{"compound": "non-crystalline SiO2", "system": "one triplet O2 molecule", "method": "transition-state theory on rev-vdW-DF2 on r2SCAN+rVV10 geometries", "remark": "not checked against measurements; a learned potential made the glass; the search can miss sites where the gas takes an electron or reacts; uncertain by an order of magnitude or more", "log10 permeability in mol/(m s Pa) at 25 °C (dilute-gas limit, median of 5 cells)": -26.4, "log10 permeability in mol/(m s Pa) at 200 °C (dilute-gas limit, median of 5 cells)": -22.3, "log10 permeability in mol/(m s Pa) at 400 °C (dilute-gas limit, median of 5 cells)": -20.2, "log10 permeability in mol/(m s Pa) at 900 °C (dilute-gas limit, median of 5 cells)": -17.9}